DFT results

Crystal & Space group & Functional & Remark & Energy of mixing ΔE_mix (reference states: ZnSiP₂ and ZnSiAs₂, both in space group I-42d) [meV per atom] \\
\hline
Zn2Si2As3P & C2 & HSE06 & doubtful: it includes the strain energy of another functional's geometry & 3.755 \\